{"formula": "hexagonal SrO", "sg": "P6₃/mmc", "case": "(10-11) facet, t_film = 6.0 Å", "xc": "rMS-RPBEl", "EA [eV]": 2.09, "lab value": "SrO (Fm-3m): electron affinity = 1 eV"}
{"formula": "ScSe₂", "case": "(001) film, approximately 10 Å thick, with Te on the outermost Se sites", "xc": "HSE06 hybrid DFT", "EA [eV]": 3.60}
{"formula": "ZrSe2Cl2", "case": "F substituting for Cl in a sheet, 25% F", "xc": "TPSS", "remark": "doubtful", "EA [eV]": 4.28}
{"formula": "monoclinic Sb₄STe₅", "sg": "C2/m", "case": "sheet, thickness of 2 layers", "xc": "HSE06+D3", "EA [eV]": 4.28}
{"formula": "SbSeCl", "sg": "P21/m", "case": "sheet, 3 layers", "xc": "HSE06+D3(BJ)", "EA [eV]": 4.88}
{"formula": "Hf2Sn3Se10", "sg": "C2/m", "case": "sheet, 1 layer", "xc": "HSE03", "remark": "doubtful", "EA [eV]": 6.03}
{"formula": "trigonal In₂Ga₂P₃As", "sg": "P3m1", "case": "(11-20) facet, t_film = 4.0 Å", "xc": "HISS", "EA [eV]": 3.48}
{"formula": "orthorhombic HgZnTe₂", "sg": "Pmn2₁", "case": "(100) facet, t_film = 8.9 Å", "xc": "r2SCAN meta-GGA", "EA [eV]": 3.88}
{"formula": "orthorhombic HfTiSe₄", "sg": "Imma", "case": "(110) facet, t_film = 5.2 Å", "xc": "GGA-PBEsol", "EA [eV]": 4.91}
{"formula": "CdSn2O2Br2", "case": "N substituting for O in a sheet, 16.7% N", "xc": "DFT-LDA", "EA [eV]": 5.80}
{"formula": "K2PdS2", "sg": "Cmc21", "case": "(010) surface, 11.5 Å film", "xc": "GGA-PBEsol", "EA [eV]": 2.83}
{"formula": "Mg₂Sc₂MnS₆", "case": "(110) film, approximately 10 Å thick, indexed in the unit cell of the ordered structure", "xc": "GGA-PBEsol", "EA [eV]": 4.13}
{"formula": "orthorhombic RbSrCl₃", "sg": "Pnma", "case": "(001) facet, t_film = 15.2 Å", "xc": "DFT-LDA", "EA [eV]": 2.49}
{"formula": "monoclinic Hf₄ZrSe₁₀", "sg": "C2/m", "case": "sheet, thickness of 2 layers", "xc": "HSE06+D3", "EA [eV]": 4.90}
{"formula": "LiO₂Cl", "case": "substitutional S on the Cl site (S(Cl)) in a sheet, 1 out of 8", "xc": "DFT-LDA", "remark": "doubtful", "EA [eV]": 2.80}
{"formula": "Sn2SiGe3", "sg": "I-4m2", "case": "(100) surface, 6.3 Å film, hydrogen-capped", "xc": "GGA-PBEsol", "EA [eV]": 3.67}